gas-phase reaction Zr(NEt2)(OMe)3 → Zr(OMe)3 + NEt2; ωB97M-V//PBE0-D3(BJ) (remark: not checked against measurements); bond dissociation enthalpy, ΔH_298: 351.5 kJ/mol; Gibbs free energy change of the reaction at 298 K and 1 bar: 293 kJ/mol; Gibbs free energy change of the reaction at 500 K and 1 bar: 251 kJ/mol; Gibbs free energy change of the reaction at 700 K and 1 bar: 209 kJ/mol
otherwise H-covered Si(001)-2×1 with rebonded SB steps, reaction Si2H5* + H* → SiH2* + SiH4(g) (elimination from an adsorbed fragment; the group's SiH3 leaves with the other site's H) at two neighbouring rebonded atoms at a step's foot (Si-Si2H5 and Si-H), 4.73 nm² cell; HSE06-D3(BJ)//r²SCAN+rVV10 (remark: not checked against measurements); activation barrier: 2.58 eV; backward barrier from the adsorbed products: 1.53 eV
gaseous MoOI4, 10 Pa in 100 Pa of N2; unimolecular rate theory on PBE0-D3(BJ) (remark: the same calculation in ωB97M-V missed its lab check on main-group rates); log10(k_max / s⁻¹) for total one-step unimolecular decomposition at 100 °C, with k_max an upper bound: 2.2; log10(k_max / s⁻¹) for total one-step unimolecular decomposition at 200 °C, with k_max an upper bound: 4.0; log10(k_max / s⁻¹) for total one-step unimolecular decomposition at 300 °C, with k_max an upper bound: 5.0; log10(k_max / s⁻¹) for total one-step unimolecular decomposition at 400 °C, with k_max an upper bound: 5.6
amorphous InGaZnO4 of low density (5.24 g/cm³), O atom (bonded to 1 Ga and 2 Zn at 1.78 to 2.02 Å), defect-free, quenched sample 8; LAK on r²SCAN geometries (remark: such values missed their lab check; a learned potential made the glass); ¹⁷O quadrupole coupling constant (C_Q): 3.64 MHz
beta-silicon nitride [P6₃/m, hexagonal], antimony-on-silicon substitution, net spin 1 μB at charge 0 and 0 μB at charge -1, in a metastable form at charge -1; DD-r²SCAN (remark: one charge is never the lowest (negative U); such barriers missed their lab check, and real ones can be far lower); ΔE_b for electron capture, q = 0 (classical, from potential energy curves along the configuration coordinate): 0.76 eV; Marcus barrier for electron capture in charge state 0: 0.45 eV; Marcus barrier for hole capture in charge state -1: 2.09 eV
adsorbed SiH₂F on Si/Ti-terminated Ti₅Si₃(0001); RPBE//rev-vdW-DF2 (remark: the same calculation in rev-vdW-DF2 missed its lab check; the program warned about an electronic state); E_f [HF(g)/SiH₄(g)/H₂(g) reference]: -2.47 eV
clean NiSi(010) surface (indexed in Pnma with b as the shortest axis), Sn atom (bonded to 4 Cl, and to Si of the surface) of intact adsorbed SnCl4, coverage 0.89 per nm²; r²SCAN+rVV10 (remark: the thin slab distorts; the surface is metastable, as it has a lower form; partly dissociated, with a bond stretched by over 18%; at best metastable, as a reacted form is lower); smallest bond length d(Sn–Cl): 2.35 Å; d_max(Sn–Cl): 2.80 Å; adsorbate–surface Sn–Si bond length: 2.74 Å; vertical distance above the highest heavy atom of the adsorbate-free surface: 2.3 Å
splitting of surface-bound N₂H₄ into 2 surface-bound NH₂ fragments on the (111) face of rhodium already carrying 4.0 NH per square nanometer, 1.01 nm² cell; harmonic transition-state theory on optB88-vdW//rev-vdW-DF2 (remark: the same calculation in rev-vdW-DF2 missed its lab check on clean surfaces' barriers; any barrier to entering the layer is left out); log10(s_r) at 300 °C, with s_r the reactive sticking coefficient without blocking by the layer: 0.0
bare W(110), thiophene adsorbed, 1.13 nm² cell; r²SCAN+rVV10; Δμ_z of the cell on adsorption, with z along the outward normal and positive meaning positive end outward: 0.48 e Å; Φ(with adsorbate) − Φ(without adsorbate): -0.78 eV; ZPVE contribution to the adsorption energy: -0.03 eV; ΔS_ads^harm at 250 °C, 1 bar: -191 J/(mol K)
methylated amorphous SiO₂ with 2.8 × 10¹⁴ Si-CH₃/cm² and 1.4 × 10¹⁴ OH/cm² (SiOCH model), reaction O-H* + Ru(EtCp)2 → O-Ru(EtCp)* + EtCpH (Ru(EtCp)2 = bis(ethylcyclopentadienyl)ruthenium) at a full inhibitor layer of (diethylamino)trimethylsilane (bound by SiMe3(NEt2) + H* → SiC3H9* + C4H11N; 0.7 per nm²), 1.45 nm² cell; ωB97M-V//r²SCAN+rVV10 (remark: not checked against measurements; one patch of a glass that a learned potential made; the slab may have a lower form); apparent activation energy relative to the separated reactants: 2.01 eV; E_a from the adsorbed state: 2.88 eV; E_TS(inhibited) − E_TS(uninhibited), each at its best site: 0.56 eV; energy of the adsorbed products relative to the separated reactants: 1.11 eV; ΔE, separated reactants → separated products: 2.37 eV
orthorhombic ordered Hf₀.₅Zr₀.₅O₂ [Cmmm, orthorhombic], aluminum-on-zirconium substitution; r2SCAN; number of singly occupied orbitals in the +1 charge state: 0.0; number of singly occupied orbitals in the 0 charge state: 1; number of singly occupied orbitals in the -1 charge state: 0.0
amorphous WO3 with 4.1 OH per nm² (a model of tungsten's native oxide), reaction O-H* + Ru(EtCp)(NC4H4) → O-Ru(NC4H4)* + EtCpH (Ru(EtCp)(NC4H4) = (ethylcyclopentadienyl)(pyrrolyl)ruthenium), 1.46 nm² cell; optB88-vdW//r²SCAN+rVV10 (remark: not checked against measurements; one patch of a glass that a learned potential made); energy of the adsorbed products relative to the separated reactants: -0.54 eV; ΔE, separated reactants → separated products: 0.91 eV; reaction energy for desorption of the gaseous product: 1.45 eV
reactant-side complex along the gas-phase abstraction path from RhCl(CO)₂ + SiH₃ to Rh(CO)₂ + SiH₃Cl, doublet; ωB97M-V//ωB97X-D3(BJ) (remark: not checked against measurements); 298 K enthalpy referenced to the isolated reactants: -178.6 kJ/mol
first intermediate in the aqueous cleavage of the Si-O bond of Si(OH)2F-OSi(OH)3 (a cluster model of SiO2) by HF with HCl, 3 further explicit waters, etchant at 1 mol/L, its parts already together, associative path; at this point: adduct; ωB97M-V/SMD//B3LYP-D4; Wiberg bond index (WBI) for the Si-O bond to the departing group: 0.65; IAO charge on the central Si atom: 1.96 e; IAO atomic charge on the departing O atom: -1.02 e
gas-phase dissociative electron attachment e⁻ + Ta(allyl)Cl4 → Ta(allyl)Cl3⁻ + Cl; r²SCAN-D4//ωB97X-D3(BJ) (remark: not checked against measurements); thermochemical reaction threshold ΔE(0 K): 1.26 eV
pseudomorphic Pd on Pt(100); PBEsol (remark: the same calculation in r2SCAN+rVV10 missed its lab check on wetting); formation energy per atom of monolayer 1 relative to the unstrained bulk metal (negative = wetting): -0.20 eV; differential formation energy per atom of monolayer 2 (reference: unstrained bulk metal): 0.00 eV; differential formation energy per atom of monolayer 3 (reference: unstrained bulk metal): 0.01 eV; energy per unit area to cover the bare substrate with one monolayer taken from the bulk metal: -0.42 J m⁻²; binding energy per atom of the first monolayer relative to free atoms (positive = bound): 4.64 eV; E_buried − E_overlayer per film atom, for the first monolayer under the top substrate layer: 0.13 eV
HF-promoted aqueous-phase hydrolysis of the Si-O linkage in the Si(OSiH₃)(OH)₂-OSiH₃ cluster representing SiO₂, 3 further explicit waters, etchant at 1 mol/L, associative path; ωB97M-V/SMD//B3LYP-D4 (remark: this method missed its lab check; the change with temperature is unreliable); largest free energy barrier at 80 °C measured from the reactants or any preceding minimum: 102.9 kJ/mol; lg(k/s⁻¹) per bond from Eyring theory at 80 °C and c(etchant) = 1 mol/L: -2.4
perovskite-type SrTiO₃ in which lanthanum replaces 1 of the strontium atoms and aluminum replaces 1 of the titanium atoms in 4 formula units, lowest arrangement found, (111) film at +2% biaxial strain, space group P1, pseudocubic axes a ≤ b ≤ c, single domain at 0 K and fixed strain; PBEsol (remark: the same calculation in r2SCAN+rVV10 missed its lab check; functionals disagree on how polar it is; for one orientation of the dopants; seems to include a switch that may be irreversible; the cell is polar, so this may be a frozen ferroelectric's response; r2SCAN+rVV10 missed a lab check of how strain shifts anatase's soft mode; omits the quantum motion that keeps real SrTiO3 non-polar); induced out-of-plane polarisation at a field of 1 MV/cm, in the softer sense: 16.99 μC/cm2; capacitive energy density at 1 MV/cm (E ⊥ film plane, softer bias direction): 7.93 J/cm³
MoOBr₂⁺ formation from gas-phase MoO₂Br₂ (e⁻ + MoO₂Br₂ → MoOBr₂⁺ + O + 2e⁻); CCSD(T)//ωB97X-D3(BJ) (remark: not checked against measurements; some of this molecule's thresholds have a large triples correction); thermochemical reaction threshold ΔE(0 K): 15.10 eV
cyclo[C(CH₂CH₃)(O)CHCCHCH]* on Ir(211); r²SCAN+rVV10//rev-vdW-DF2 (remark: the same calculation in rev-vdW-DF2 missed its lab check); E_f [CH₄(g)/H₂O(g)/H₂(g) reference]: 6.66 eV
dissociative ionization of gaseous SnHF into SnF + H⁺ + 2 e⁻ by electron impact; PBE0-D3(BJ)//ωB97X-D3(BJ) (remark: not checked against measurements); thermochemical reaction threshold ΔE(0 K): 16.09 eV
monoclinic ZrO₂ with a fluorinated (001) face carrying bridging fluorine at an areal density of 7.5 nm⁻², surface Zr atom (bonded to 5 O and 2 F; 1.4 Å below the surface's top heavy atom; one of 4 alike); r²SCAN ΔSCF on r²SCAN+rVV10 geometries (remark: its lab check passed, but had no case like this; its calibration, in a metal, may not carry over; less sure for a transition metal in a compound); zirconium 3d5/2 ionisation energy referred to the vacuum level and calibrated against one measured line: 188.08 eV
AlMe3 adsorbed on bare α-Al2O3(0001), coverage 0.73 per nm², intact; rev-vdW-DF2//r²SCAN+rVV10 (remark: not checked against measurements; at best metastable, as a reacted form is lower in r2SCAN+rVV10); adsorption energy referenced to half a gas-phase Al2Me6 dimer: -3.08 eV
amorphous In-Ga-Zn oxide (In:Ga:Zn = 5:1:3), In atom (bonded to 5 O; 3.15 Å from the defect) at interstitial H (charge -1; as H on metal; nearest metals Zn at 1.7 Å, In at 1.7 Å, Zn at 2.5 Å, In at 3.1 Å and In at 3.3 Å); r2SCAN (remark: such values missed their lab check, which had only other elements; a learned potential made the glass; usually not the lowest form at this charge); C_Q (e²qQ/h) of ¹¹⁵In: -209 MHz; electric-field-gradient (EFG) asymmetry η: 0.85